Within r²SCAN+rVV10, Pd3Au3Te8 (space group R-3m) is found to have a Pd 4d orbital occupancy per atom of 9.1, a centroid of the occupied Pd 4d PDOS (E_F = 0) of -3.91 eV, an Au 5d orbital occupancy per atom of 9.6, a centroid of the occupied Au 5d PDOS (E_F = 0) of -4.82 eV, a Te 5s orbital occupancy per atom of 1.9 and a centroid of the occupied Te 5s PDOS (E_F = 0) of -11.86 eV.

orthorhombic La₂PdAu₃ intermetallic (space group Pmm2, No. 25) was studied in r²SCAN, where its La 5d orbital occupancy per atom equals 2.1, its centroid of the occupied La 5d PDOS (E_F = 0) equals -2.75 eV, its La 4f orbital occupancy per atom equals 0.2, its centroid of the occupied La 4f PDOS (E_F = 0) equals -2.42 eV, its Pd 4d orbital occupancy per atom equals 9.3 and its centroid of the occupied Pd 4d PDOS (E_F = 0) equals -2.78 eV.

tetragonal Sr₃Pd₂ intermetallic (space group P4/mbm, No. 127) was studied in r²SCAN, where its Pd 4d orbital occupancy per atom equals 9.7 and its centroid of the occupied Pd 4d PDOS (E_F = 0) equals -2.51 eV.

Within r²SCAN, tetragonal MoCrPd₆ intermetallic (space group P4/mmm, No. 123) is found to have a Mo 4d orbital occupancy per atom of 5.0, a centroid of the occupied Mo 4d PDOS (E_F = 0) of -3.12 eV, a Cr 3d orbital occupancy per atom of 4.8, a centroid of the occupied Cr 3d PDOS (E_F = 0) of -1.58 eV, a Pd 4d orbital occupancy per atom of 9.3 and a centroid of the occupied Pd 4d PDOS (E_F = 0) of -3.18 eV.

monoclinic Y₃NiSn₃ intermetallic (space group C2/m, No. 12) was studied in r²SCAN, where its Sn 5p orbital occupancy per atom equals 3.0 and its centroid of the occupied Sn 5p PDOS (E_F = 0) equals -2.52 eV.

CoP4 (space group P21/c) was studied in r²SCAN, where its Co 3d orbital occupancy per atom equals 7.9, its centroid of the occupied Co 3d PDOS (E_F = 0) equals -2.57 eV, its P 3p orbital occupancy per atom equals 3.4 and its centroid of the occupied P 3p PDOS (E_F = 0) equals -5.36 eV.

C15H11BrN2O (space group P-1) was studied in r²SCAN+rVV10, where its C 2p orbital occupancy per atom equals 2.7, its C 2p-band center vs. VBM (occupied states) equals -4.86 eV, its H 1s orbital occupancy per atom equals 0.7, its H 1s-band center vs. VBM (occupied states) equals -5.63 eV, its O 2p orbital occupancy per atom equals 4.7 and its O 2p-band center vs. VBM (occupied states) equals -3.29 eV.

monoclinic Tl₃MnPu₂Se₆ (thallium manganese plutonium selenide) (space group C2/m, No. 12) was studied in r²SCAN+rVV10, where its Pu 5f orbital occupancy per atom equals 5.2, its centroid of the occupied Pu 5f PDOS (E_F = 0) equals -1.32 eV, its Se 4p orbital occupancy per atom equals 4.5 and its centroid of the occupied Se 4p PDOS (E_F = 0) equals -2.64 eV.